{"compound": "Sr7W4O19", "space_group": "C2/m", "system": "(20-1) face", "method": "r²SCAN", "surface formation energy [J/m2]": 0.7}
{"compound": "zinc-blende GeSi", "space_group": "F-43m", "system": "(110) surface", "method": "the study of adsorption in HSE06+D4 (starting from r2SCAN's structures)", "CO adsorption energy (HSE06+D4) [eV]": -1.01}
{"compound": "MnVO4", "space_group": "C2/c", "method": "r²SCAN", "magnetization M [μ_B/atom]": 0.0}
{"compound": "Bi4Te3S3", "space_group": "R3m", "method": "HSE06 with spin-orbit coupling", "decrease in the HSE06 bandgap on including SOC [eV]": 0.73}